At the r2SCAN level, a substitutional Pt impurity at the Ga site in InGaZnO₄ (IGZO) (P2/m, #10) (with its cations ordered, in its lowest form at each charge) (remark: not checked against measurements) shows a defect relaxation volume for q = 0 of 6.2 Å³. At the LAK level, C15 Laves phase BaPd₂ (Fd-3m, #227) (r2SCAN structure) shows a ⟨vF⟩ of 4.66 ×10⁵ m/s. According to r²SCAN+rVV10, a gain peak (mostly the symmetric C-H stretch of CH3 bonded to N) in the infrared difference spectrum (after less before, reacting groups only, field normal to the surface, 20 cm-1 line width) of the step N-H* + HfCp(NMe2)3 → N-Hf(C5H5)(NMe2)2* + HNMe2 on (0001) surface of β-Si₃N₄ bearing 6.0 NH₂ and 6.0 NH per square nanometer (1.5 nm² cell) (remark: not checked against measurements; the product may have lower forms) has a per-cell gain in infrared absorption intensity, given as that of one equally tall line of 130 km/mol. According to PBE0-D3(BJ)//ωB97X-D3(BJ), gaseous VO⁺ (triplet, cation of: vanadium monoxide) (remark: the singlet is spin-contaminated, so the true gap is probably about twice this) has a ΔE_elec(singlet − triplet) of 0.37 eV.